Compound; Symmetry; Theory; Remark; Result
AsSeCl; P3m1; r²SCAN+D3(BJ); without LO-TO splitting; highest-frequency Γ mode without LO–TO splitting 281 cm-1
MgCd2ZnSe4; P-42m; GLLB-SC; -; directionally averaged hole effective mass (harmonic mean) 0.365 m_0